Simulation summary

compound  system  method  remark  molecular adsorption energy (negative if bound) [eV]
amorphous HfO2 with 6.7 OH per nm²  H2O adsorbed on a full inhibitor layer of 1-octanethiol (bound by OctSH + OH* → C8H17S* + H2O; 4.2 per nm²), 1.19 nm² cell  ωB97M-V//r2SCAN+rVV10  r2SCAN+rVV10 missed its lab check on layers' densities and losses; one patch of a glass that a learned potential made  -1.16